First-principles data

## strontium lead fluoride Sr3PbF8 in Cmmm, No. 65
PW91 results
remark: doubtful: it includes the strain energy of another functional's geometry
energy of formation: -3.57 eV/atom

## Sb4NBr in P3m1, No. 156
SevenNet-0 (machine-learned potential) results
remark: doubtful: it includes the strain energy of another functional's geometry
energy of formation: 0.21 eV/atom

## hafnium vanadium aluminum carbide HfVAlC in P-3m1, No. 164, P-3m1 order with 25% unlike pairs
PBE results
energy of formation: -0.54 eV/atom

## tin silicide SnSi7 in Cm, No. 8
PBE results
remark: doubtful: it includes the strain energy of another functional's geometry
energy of formation: 0.10 eV/atom

## Ga5AlP6 in Pm
PBEsol results
energy of formation: -0.43 eV/atom

## Li2HgSiTe4 in I-42m, No. 121
PBE+D3 results
energy of formation: -0.45 eV/atom

## cadmium mercury telluride CdHgTe2 in R3m, No. 160
PW91 results
energy of formation: -0.32 eV/atom

## SnP in P63/mmc, started as NiAs type
PET-OMat-S (machine-learned potential) results
energy of formation: 0.08 eV/atom

## Ge2BiSbTe5 in R3m, No. 160
r2SCAN results
remark: doubtful: it includes the strain energy of another functional's geometry
energy of formation: -0.10 eV/atom

## SnGe2SiO8 in P3, No. 143
PBEsol results
remark: doubtful: it includes the strain energy of another functional's geometry
energy of formation: -1.85 eV/atom

## sodium tin oxide Na4SnO3 in Cc, No. 9
PBEsol results
energy of formation: -1.42 eV/atom

## Sb2FeGaO6 in R3, No. 146
WC results
remark: doubtful: it includes the strain energy of another functional's geometry
energy of formation: -1.36 eV/atom

## Cd2Hg2SeTe3 in Cm
LDA results
remark: doubtful: it includes the strain energy of another functional's geometry
energy of formation: -0.21 eV/atom

## Mg5Se2Te3 in Cm, No. 8
WC results
remark: doubtful: it includes the strain energy of another functional's geometry
energy of formation: -0.99 eV/atom

## HfSeTe in P-3m1
RPBE results
remark: doubtful: it includes the strain energy of another functional's geometry
energy of formation: -0.87 eV/atom

## Hf3Co3Ge2Si in P-62m, No. 189
PET-OMat-S (machine-learned potential) results
energy of formation: -0.69 eV/atom

## lead tin oxide Pb3SnO in Pm-3m, No. 221
MACE-MPA-0 (machine-learned potential) results
energy of formation: -0.37 eV/atom

## Ge3SSeTe in P3m1, No. 156
SevenNet-0 (machine-learned potential) results
energy of formation: -0.17 eV/atom

## Co-Au-Sn compound Co5AuSn2 in Amm2, No. 38
WC results
remark: doubtful: it includes the strain energy of another functional's geometry
energy of formation: 0.12 eV/atom

## tungsten titanium rhenium sulfide W2TiReS8 in P3m1, No. 156
PBEsol results
remark: doubtful: it includes the strain energy of another functional's geometry
energy of formation: -0.92 eV/atom

## tantalum lead sulfide Ta3PbS6 in P6_3/mcm, No. 193
PBE results
energy of formation: -1.08 eV/atom

## PbHgSeTe in R3m
LDA results
energy of formation: -0.17 eV/atom

## InSc2N3 in P-3m1
PW91 results
remark: doubtful: it includes the strain energy of another functional's geometry
energy of formation: -1.18 eV/atom

## ScInN2 in Pmm2
r2SCAN results
remark: doubtful: it includes the strain energy of another functional's geometry
energy of formation: -1.04 eV/atom